PBEsol gives the (001) face of RuO2 (ruthenia) (P42/mnm) (t_film = 20.1 Å) a theoretical band gap of 0.00 eV. Measurements on bulk RuO2 (rutile, P42/mnm) find a band gap of 0 eV (metallic, no gap).
HSE06@PBE predicts that As1 Ca4 I2 P1(010) (C2/m) (t_film = 4.4 Å) has a theoretical band gap of 2.19 eV.
LAK gives LiAlO2 (P41212) a theoretical band gap of 5.57 eV.
PBE predicts that S3 Si2 Te1 (C2) has a theoretical band gap of 2.15 eV.
PBEsol0 gives Zr3Sn3N8 (R-3m) a theoretical band gap of 1.78 eV.
PBE predicts that Re1 Si4 Ta1(100) (C2/m) (t_film = 15.8 Å) has a theoretical band gap of 0.00 eV.
PBEsol predicts that Ge2 Ni1 Ru1(110) (P4/mmm) (t_film = 6.4 Å) has a theoretical band gap of 0.00 eV.
PBEsol gives a slab cut parallel to the (100) plane of Ba4 Sr1 (around 11 Å thick, {210} surface in the parent cubic setting) a theoretical band gap of 0.00 eV.
AM05 predicts that VNbCN (P3m1) has a theoretical band gap of 0.00 eV.
LDA predicts that Ag2Al2SeS3 (C2) has a theoretical band gap of 1.59 eV.
PBE+D3(BJ) predicts that Ge1 N4 Si1 Sn1(100) (P21/m) (t_film = 14.2 Å) (remark: doubtful: the gap is so narrow that the bands may be crossed or inverted) has a theoretical band gap of 0.08 eV.
PW91 gives alpha-germanium(II) selenide (Pnma) a theoretical band gap of 0.63 eV. Experimentally, it has a band gap of 1.1 eV (orthorhombic, indirect).
r2SCAN+rVV10 predicts that PdS (palladium monosulfide) (P42/mmc) has a theoretical band gap of 0.00 eV. In the lab, PdS (P42/m) shows a band gap of 1.6 eV.
PBE predicts that Ni1 Pt1 (C2/m) has a theoretical band gap of 0.00 eV. As measured, Pt0.5Ni0.5 (alloy, disordered fcc, Fm-3m) has a band gap of 0 eV (a metal, no gap).
r2SCAN predicts that the (11-20) face of Mo2N (dimolybdenum nitride) (R-3m) (t_film = 7.3 Å) has a theoretical band gap of 0.00 eV. Measurements on bulk Mo2N (phase not stated) find a band gap of 0 eV (a metal, no gap).
PW91 gives the (0001) face of K3P (tripotassium phosphide) (P63/mmc) (t_film = 5.1 Å) a theoretical band gap of 0.30 eV.